DFT results

the gas-phase dissociative electron attachment e⁻ + LuBr2 → LuBr + Br⁻ | ωB97M-V//ωB97X-D3(BJ) (remark: not checked against measurements) | thermochemical threshold energy at 0 K: 0.41 eV
gas-phase dissociative electron attachment e⁻ + SiMe3(OtBu) → SiMe3⁻ + OtBu | r²SCAN-D4//ωB97X-D3(BJ) (remark: not checked against measurements) | thermochemical threshold energy at 0 K: 4.05 eV
H atom elimination from CHCl2I upon gas-phase electron capture to leave the CCl2I⁻ anion | r²SCAN-D4//ωB97X-D3(BJ) (remark: not checked against measurements) | thermochemical threshold energy at 0 K: 1.54 eV
the gas-phase dissociative electron attachment e⁻ + SeCl(SH) → Se(SH) + Cl⁻ | CCSD(T)//ωB97X-D3(BJ) (remark: not checked against measurements) | thermochemical threshold energy at 0 K: -1.17 eV